crystal	symmetry	case	theory	remark	theoretical band gap [eV]
C₄H₉N	#14	applied [100]–[010] shear of +2.25%	non-SCC DFTB+LJ (tight binding)	doubtful: the cell may not be fully relaxed	13.60